Crystal & Space group & System & Theory & Result & experiment \\
\hline
ordered In0.375Ga0.125Al0.5N & Pm, monoclinic & neutral In self-interstitial, 32-atom cell & DFT (LDA) & calculated largest energy gap near the Fermi level 0.870 eV; calculated electronic gap between occupied and empty levels 0.000 eV & - \\
4Hb-TaSe2 & P63/mmc & N substituting for Se (site 1 of 2), 1 in 24 & r²SCAN+rVV10 & substitutional energy 0.1 eV & - \\
CuYOSe (100) surface & P4/nmm, tetragonal & 3.8 Å film & mBEEF & calculated minimum direct energy gap 1.350 eV & bulk CuYOSe (P4/nmm): optical gap = 2.58 eV (polycrystal, bulk sample) \\
Hf3TiS2Se6 & C2/m & - & r²SCAN+D3(BJ) & calculated E_gap 0.3 eV & - \\